DFT results

Q: What does vdW-DF-cx give for a 2D sheet of LuS6V (Pm, #6) (2-layer-thick film) (remark: doubtful)?
A: The work function is 4.78 eV.